Fe(CO)5 adsorbed on bare Cu(111), coverage 1.14 per nm², intact by r2SCAN+rVV10 (remark: at best metastable, as a reacted form is lower in r2SCAN+rVV10) => closest nonbonded contact between adsorbate Fe and surface Cu 3.71 angstrom, largest change in Fe–C bond distance upon adsorption 0.014 angstrom